We ran PET-OMat-S (machine-learned potential) on Ag substituting for Au (next to 5 Au, 4 Sc and 1 V) in ScVAu4 (P4/mmm) (1 in 16) and found that its substitution energy E_sub is 0.7 eV.

We ran SG4 on Pt replacing Ru (4-fold site) in Ga8Ru3Y3 (C2/m, no. 12) (1 in 6) (remark: doubtful: it includes the strain energy of another functional's geometry) and found that its substitution energy E_sub is -1.4 eV.

When a neutral Fe-on-Ni antisite in MnFe2Ni (P3m1) (36-atom cell) is calculated with r²SCAN, the total magnetic moment per cell is 93 μB and the maximum atom-resolved spin moment is 3.634 μB.

We ran HSE on a neutral Ta monovacancy (next to 4 Ta and 12 V) in AuV8Ta3 (P3m1, no. 156) (36-atom cell) and found that its DOS near E_F (about ±0.4 eV) is 0.740 states/eV per atom.

We ran HSE03 on the (111) surface of ZrCd3 (Pm-3m) (12.5 Å film) (remark: doubtful: it includes the strain energy of another functional's geometry) and found that its surface formation energy is 1.1 J m⁻².

When P replacing Se (site 5 of 5) in ordered In0.375Ga0.625Se0.625S0.375 (P3m1, no. 156) (1 in 15) is calculated with DFT-LDA (remark: doubtful: it includes the strain energy of another functional's geometry), the substitution energy E_sub is 1.8 eV.

We ran GGA-PBEsol on Sc substituting for In (4-fold site) in InTe (I4/mcm) (1 in 16) and found that its substitution energy E_sub is -1.8 eV.

We ran GGA-PBEsol on a (100)-oriented surface of Mn2BaC2 (I4/mmm, no. 139) (8.9 Å film) and found that its DOS near E_F (about ±0.2 eV) is 0.770 states/eV per atom, its spin polarisation of the electronic states near the Fermi level is -31.95 % and its maximum atom-resolved spin moment is 1.410 μB.

When Pt3Ir4Fe2 (C2/m, no. 12) is calculated with GGA-PBEsol (remark: not the ground state), the mean interatomic distance between iridium and its 12 nearest neighbouring atoms is 2.693 Å.

We ran r²SCAN on a (100)-oriented surface of NiLaGe3 (I4mm, no. 107) (8.7 Å film) and found that its average nearest-neighbour interatomic distance is 2.504 Å, its distance between the top and bottom atomic planes of the slab is 6.725 Å and its closest atom–atom distance is 2.256 Å.

We ran MACE-MPA-0 (machine-learned potential) on a neutral Hf vacancy in HfPtSe2Te2 (P-3m1) (24-atom cell, from the pure elements) (remark: doubtful: it includes the strain energy of another functional's geometry) and found that its ΔE_f is 4.0 eV.

We ran SG4 on a neutral Nb monovacancy in RuMo2NbN4 (P3m1, no. 156) (32-atom cell) and found that its DOS near E_F (about ±0.4 eV) is 0.542 states/eV per atom.

When Al6N5As (R3, no. 146) is calculated with GGA-PBEsol, the a-axis lattice constant is 5.643 Å and the c is 15.68 Å.

We ran GGA-PBEsol on Hg substituting for Al in Sc3InAl2N6 (Pmmm) (1 in 8) (remark: doubtful) and found that its total magnetic moment per cell is 0.482 μB and its maximum atom-resolved spin moment is 0.071 μB.

When Pd4Pt4Mg (I4/mmm, no. 139) is calculated with MACE-MPA-0 (machine-learned potential), the formation energy per atom is -0.3 eV per atom.

When a (100)-oriented surface of AlRh2Ta (I4/mmm, no. 139) (8.1 Å film) is calculated with DFT-LDA, the work function Φ is 4.8 eV.